Calculated properties

GGA-PBE predicts that Li8MgMn3Ni4 (space group P-43m) has a lattice parameter along the a axis of 5.977 angstrom.